Calculated properties

With PBEsol+DMFT, we obtain for the Lu(V) defect in VPt3 (Pm-3m) (1 out of 8) a long-time d-shell moment in the paramagnet (maximum over sites) of 1.372 μ_B and a largest equal-time local magnetic moment of any d shell of 2.222 μ_B.
With DFT-r2SCAN, we obtain for the As(Se) defect (site 3 of 4) in NbWS2Se2 (P3m1) (1 out of 16) (remark: doubtful: it includes the strain energy of another functional's geometry) a substitutional energy of 1.67 eV.
Calculations on the Y(Sm) defect in SmSeO3Cl (Pnma) (1 out of 4) with HSEsol (remark: doubtful) yield a theoretical widest DOS gap near the Fermi level E_F of 3.736 eV.
With r²SCAN+SOC, we obtain for CaTa2Ru3 (P4/mmm) an atomic volume of 17.2 Å³ per atom.
Calculations on Pt substituting for Cu in SrAgCu (I-4m2) (1 in 10) with DFT-r2SCAN yield a substitutional energy of -1.44 eV.
With DFT-HSE06, we obtain for a (101)-oriented Zr4NbGa3 surface (I4/mcm) (9.4 Å thick layer) a theoretical band-gap energy of 0.00 eV.
With rVV10, we obtain for the Bi(Te) defect (site 1 of 3) in Mo4S5Te3 (Pm) (1 out of 6) (remark: doubtful: the moment doesn't fit the electron count, so bands are partly filled on this k-mesh) a total magnetic moment per cell of 0.875 μ_B and a maximum atom-resolved spin moment of 0.201 μ_B.
With DFT-r2SCAN, we obtain for a (110)-oriented ScZrRuCo surface (F-43m) (8.9 Å thick layer) a work function Φ of 4.13 eV.
Calculations on a (111) film of Pt (thickness ~9 Å, Ni replacing the outermost Pt atoms) with DFT (LDA) yield a total magnetic moment per atom of 0.55 μB/atom.
With DFT-r2SCAN, we obtain for a (010)-oriented Ba2ThCu2Se5 surface (C2/m) (6.3 Å thick layer) a surface energy σ of 0.80 J m⁻².
Calculations on the neutral Zn(Cd) defect (site 2 of 3) in MgCd3Zn2O6 (Pm) (24-atom simulation cell, with respect to the elemental phases) with DFT-r2SCAN yield an E_form of -0.95 eV.
Calculations on the neutral V(Se) defect (site 2 of 3) in WSn3S5Se3 (Cm) (24-atom simulation cell, with respect to the elemental phases) with DFT-PBEsol yield an E_form of -0.37 eV.